Calculated properties

GaGe$_{3}$Pt$_{4}$Sr$_{2}$ (No. 115) / DFT (r2SCAN) / modulus of rigidity 24.3 GPa / modulus of elasticity in tension 67.9 GPa / Poisson's ratio (μ) 0.40 / volumetric mass density 10.5 g cm⁻³ / incompressibility K 109 GPa / A$_{U}$ 3.3
CInLa$_{2}$Ru (No. 123) / DFT (r2SCAN) / modulus of rigidity 37.9 GPa / modulus of elasticity in tension 99.8 GPa / Poisson's ratio (μ) 0.32 / volumetric mass density 7.23 g cm⁻³ / incompressibility K 87.3 GPa / A$_{U}$ 3.9
M-type GdO$_{4}$Ta (No. 15) / DFT (r2SCAN) / modulus of rigidity 73.3 GPa / modulus of elasticity in tension 190 GPa / Poisson's ratio (μ) 0.30 / volumetric mass density 8.81 g cm⁻³ / incompressibility K 156 GPa / A$_{U}$ 0.28
Cu$_{2}$GaTi$_{3}$ (No. 123) / DFT (r2SCAN) / modulus of rigidity 62.1 GPa / modulus of elasticity in tension 161 GPa / Poisson's ratio (μ) 0.29 / volumetric mass density 6.41 g cm⁻³ / incompressibility K 130 GPa / A$_{U}$ 1.1
NbPd3Pt4 (I4/mmm) / DFT (r2SCAN) / modulus of rigidity 85.4 GPa / modulus of elasticity in tension 228 GPa / Poisson's ratio (μ) 0.34 / volumetric mass density 16.1 g cm⁻³ / incompressibility K 231 GPa / A$_{U}$ 0.38
kalicinite (KHCO$_{3}$) / r2SCAN+rVV10 / modulus of rigidity 11.7 GPa / modulus of elasticity in tension 31.1 GPa / Poisson's ratio (μ) 0.33 / volumetric mass density 2.28 g cm⁻³ / incompressibility K 26.7 GPa / A$_{U}$ 3.2 [lab value: density 2170 kg/m³ (298 K)]
Pd$_{8}$Ta (No. 139) / DFT (r2SCAN) / modulus of rigidity 67.4 GPa / modulus of elasticity in tension 182 GPa / Poisson's ratio (μ) 0.35 / volumetric mass density 12.7 g cm⁻³ / incompressibility K 199 GPa / A$_{U}$ 1.2
F$_{6}$PdRh (No. 14) / DFT (r2SCAN) / modulus of rigidity 23.5 GPa / modulus of elasticity in tension 61.1 GPa / Poisson's ratio (μ) 0.30 / volumetric mass density 5.35 g cm⁻³ / incompressibility K 50.7 GPa / A$_{U}$ 5.6
rocksalt NdSe / r2SCAN+rVV10 / modulus of rigidity 33.2 GPa / modulus of elasticity in tension 87.7 GPa / Poisson's ratio (μ) 0.32 / volumetric mass density 7.06 g cm⁻³ / incompressibility K 82.6 GPa / A$_{U}$ 6.3
CuGeHf$_{4}$ (No. 97) / DFT (r2SCAN) / modulus of rigidity 47.0 GPa / modulus of elasticity in tension 126 GPa / Poisson's ratio (μ) 0.34 / volumetric mass density 12.4 g cm⁻³ / incompressibility K 132 GPa / A$_{U}$ 0.67
BaSn2S4 (Pnma) / r2SCAN+rVV10 / modulus of rigidity 7.5 GPa / modulus of elasticity in tension 20.9 GPa / Poisson's ratio (μ) 0.39 / volumetric mass density 3.80 g cm⁻³ / incompressibility K 29.0 GPa / A$_{U}$ 2.8
BaO$_{2}$SrTe$_{2}$Zn$_{2}$ (No. 156) / DFT (r2SCAN) / modulus of rigidity 24.9 GPa / modulus of elasticity in tension 63.9 GPa / Poisson's ratio (μ) 0.28 / volumetric mass density 5.41 g cm⁻³ / incompressibility K 48.4 GPa / A$_{U}$ 0.16